{"compound": "B2AsN", "space_group": "Cm, no. 8", "method": "r2SCAN meta-GGA", "highest Gamma-point phonon wavenumber of the calculated cell [cm⁻¹]": 1023, "ΔH_mix relative to BAs (P63mc) and BN (P63mc) [meV per atom]": 548.0}